[PBE] InGaAlAs3 [Imm2, no. 44] (remark: doubtful: the gap is so narrow that the bands may be inverted): electron band mass = 0.02 m₀